Q: What does DFT (LDA) give for KHI2 (space group C2/c)?
A: The hole effective mass (harmonic mean over directions) is 0.596 mₑ.

Task: estimate the DFT-HSE06 result for ordered CsI2.5Cl0.5 (space group R-3m).
Answer: hole effective mass (harmonic mean over directions) 2.038 mₑ, frequency of the highest optical mode at Γ in the computed cell 153.2 cm⁻¹ and CsCl3–CsI3 mixing energy (R-3m endmembers as reference) 60.68 meV per atom

Q: What does DFT-PBEsol give for Mo2AlNaO8 (space group P-3m1) (remark: doubtful)?
A: The hole effective mass (harmonic mean over directions) is 2.420 mₑ.

Q: What does DFT-r2SCAN give for Mg2PbHgTe4 (space group P3m1) (remark: doubtful: two programs disagree under PBEsol)?
A: The hole effective mass (harmonic mean over directions) is 0.841 mₑ.

Q: What does DFT (LDA) give for RbMgH2F (space group P4/mmm)?
A: The hole effective mass (harmonic mean over directions) is 0.561 mₑ, the G_VRH is 40.41 GPa, the Hill-averaged Young's modulus is 96.45 GPa, the elastic constant C11 is 82.88 GPa and the elastic constant C12 is 29.25 GPa.

Q: What does PBEsol+D3(BJ) give for ordered MgS0.2Se0.8 (space group Immm)?
A: The hole effective mass (harmonic mean over directions) is 0.581 mₑ.

Q: What does DFT-r2SCAN give for La4SeS3F4 (space group Fmm2)?
A: The hole effective mass (harmonic mean over directions) is 0.671 mₑ, the frequency of the highest optical mode at Γ in the computed cell is 364.4 cm⁻¹ and the LaSF–LaSeF mixing energy (P-6m2 endmembers as reference) is 4.764 meV per atom.

Q: What does DFT-r2SCAN give for HgCd5S4Te2 (space group R3)?
A: The hole effective mass (harmonic mean over directions) is 0.271 mₑ.

Q: What does DFT-r2SCAN give for SnCdNa2Br6 (space group R3)?
A: The hole effective mass (harmonic mean over directions) is 1.361 mₑ, the G_VRH is 8.59 GPa, the Hill-averaged Young's modulus is 23.08 GPa, the elastic constant C11 is 34.37 GPa and the elastic constant C12 is 18.08 GPa.

Q: What does HLE17 give for Ge6S5Se (space group C2/m)?
A: The hole effective mass (harmonic mean over directions) is 0.095 mₑ.

Q: What does HSE06+D3(BJ) give for Hf2Se4BrCl3 (space group P1)?
A: The hole effective mass (harmonic mean over directions) is 2.383 mₑ, the frequency of the highest optical mode at Γ in the computed cell is 329.8 cm⁻¹ and the HfSe2Cl2–HfSe2Br2 mixing energy (P-1 endmembers as reference) is 0.640 meV per atom.

Task: estimate the DFT-r2SCAN result for GaCdSbS (space group R3m).
Answer: hole effective mass (harmonic mean over directions) 0.125 mₑ